r²SCAN+rVV10 gives a surface Ti atom (bonded to 8 Si, and to Br of the adsorbate; 0.1 Å above the adsorbate-free surface's top heavy atom; one of 2 alike) beside reacted SiBr4 (split into Br2Si (on Si and Ti) and 2 × Br (on Ti)) on bare C54-TiSi2(001) (coverage 0.64 per nm²) (remark: the thin slab distorts; the surface is metastable, as it has a lower form; other products may be lower) a shortest Ti–Si bond length of 2.63 angstrom, a largest bond length d(Ti–Si) of 2.88 angstrom and a titanium–bromine bond distance to the adsorbate of 2.43 angstrom.